Calculated properties

r²SCAN gives the (100) facet of Heusler Co₂MnSb (half a layer of MnSb termination above 2 Co) a magnetization integrated within the sphere around each topmost Mn atom of 3.96 μ_B and a magnetization integrated within the sphere around each topmost Co atom of 1.53 μ_B.
r²SCAN predicts that the (001) facet of Co₄Ga₅Mn (P4/mmm, No. 123) (half a layer of Mn termination above Ga) has a magnetization integrated within the sphere around each topmost Mn atom of 4.05 μ_B and a magnetization integrated within the sphere around each topmost Co atom of 0.77 μ_B.
r²SCAN predicts that the (100) facet of Cu₃La₄MoO₁₂ (P2₁/m, No. 11) (4 O termination above 2 Cu) has a magnetization integrated within the sphere around each topmost Cu atom of 0.55 μ_B.
r²SCAN gives the (101̄1) facet of MnNiSe₂ (P3̄m1, No. 164) (half a layer of Ni termination above Se) a magnetization integrated within the sphere around each topmost Ni atom of 0.94 μ_B and a magnetization integrated within the sphere around each topmost Mn atom of 4.09 μ_B.
r²SCAN gives the (301̄) facet of Fe₂InO₄ (P2/c, No. 13) (O (out of InO₂) termination above Fe, O (out of InO₂), Fe, O, InO (out of InO₂), O, Fe, O, InO (out of InO₂) and O) a magnetization integrated within the sphere around each topmost Fe atom of 3.48 μ_B.
r2SCAN+U gives the (100) surface of NiFeO(PO4) (Pnma) (ending in O over FeO2P) a magnetization integrated within the sphere around each topmost Fe atom of 3.76 μ_B and a magnetization integrated within the sphere around each topmost Ni atom of 1.64 μ_B.
r²SCAN predicts that the (111) facet of L21 MnRu₂Sn (half a layer of Mn termination above Ru) has a magnetization integrated within the sphere around each topmost Mn atom of 4.01 μ_B.
r2SCAN+U predicts that the (100) surface of Sr2CoGe2O7 (P-421m) (ending in half a plane of CoO over O) has a magnetization integrated within the sphere around each topmost Co atom of 2.41 μ_B.
r²SCAN gives the (202̄1) facet of MnPdSi (P6̄2m, No. 189) (half a layer of Pd termination above MnSi, pattern: 2 of 2 that end so) a magnetization integrated within the sphere around each topmost Mn atom of 3.93 μ_B.
r2SCAN+U predicts that the (011) facet of AgMnO₄P (P1̄, No. 2) (4 O termination above Mn) has a magnetization integrated within the sphere around each topmost Mn atom of 4.12 μ_B.
r2SCAN+U gives the (101) facet of NaFe(SO₄)F·2H₂O (P2₁/m, No. 11) (2 H termination above 2 H, 2 O, O and NaS) a magnetization integrated within the sphere around each topmost Fe atom of 3.45 μ_B.
r²SCAN predicts that the (110) surface of Nb4FeP (P4/mcc) (ending in half a plane of Nb over Nb) has a magnetization integrated within the sphere around each topmost Fe atom of 0.51 μ_B.
r²SCAN gives the (111) facet of antiperovskite Mn₃NNi (Pm3̄m, No. 221) (half a layer of N termination above Mn₃Ni) a magnetization integrated within the sphere around each topmost Ni atom of 0.54 μ_B.
r²SCAN gives the (010) facet of Al₈Fe₂La (Pbam, No. 55) (Al termination above LaAl, Al, Al, Al, Fe, Fe, Al and 3 Al) a magnetization integrated within the sphere around each topmost Fe atom of 1.41 μ_B.
r²SCAN gives the (110) surface of GdAlO3 (Imma) (ending in half a plane of GdO over O) a magnetization integrated within the sphere around each topmost Gd atom of 6.79 μ_B.
r²SCAN gives the (100) facet of CuMnO₃SSr₂ (P4/nmm, No. 129) (CuMnO3SSr2 termination above CuMnO3SSr2) a magnetization integrated within the sphere around each topmost Mn atom of 3.06 μ_B.